Within r²SCAN ΔSCF, an O atom (neighbours Zn at 2.03 Å (which has 5 O), In at 2.05 Å (6 O), In at 2.14 Å (4 O); 3.57 Å from the defect) at an O vacancy holding one H (charge -1; as H on metal; the missing O was bonded to 1 In, 1 Ga and 1 Zn; nearest metals Zn at 1.6 Å, In at 2.0 Å, Ga at 2.5 Å, Zn at 3.1 Å and Zn at 3.5 Å) in amorphous InGaZnO4 (cooled at 270 K/ps) (remark: not checked against measurements; a learned potential made the glass; it may ionize in a larger cell; metals trap two of the electrons, and in HSE06 such forms are almost never as stable as charge +1; includes a lasting rearrangement of the glass; without the cell's charged background, about 0.2 eV higher per unit of positive charge) is found to have a ΔBE(O 1s) relative to the O mean in the defect-free film of -1.50 eV.
As on O's site in alpha-quartz SiO2 in P3221 (charge +1, atom: O with 2 Si at 1.66 to 1.67 Å, 2.6 Å from the defect) was studied in r²SCAN ΔSCF (remark: such values missed their lab check; the ground state's spin is unsure), where its binding-energy shift of the O 1s photoemission peak from its position in the defect-free material equals 1.06 eV, its initial-state contribution to the O 1s core-level shift relative to the perfect crystal equals 1.79 eV and its final-state relaxation contribution to the O 1s BE shift from the perfect-lattice value equals -0.73 eV.
An O atom (bonded to C and Si, and to Hf of the surface; one of 2 alike) of intact adsorbed Si(OEt)4 on OH-terminated amorphous HfO2 (6.7 OH nm⁻²) (θ = 0.84 nm⁻²) was studied in PBEsol ΔSCF on r²SCAN+rVV10 geometries (remark: not checked against measurements; one small patch, and a learned potential made the glass; a bond of the surface opens), where its ΔBE(O 1s) vs. O bonded to C and Si in TEOS(g) equals -0.38 eV.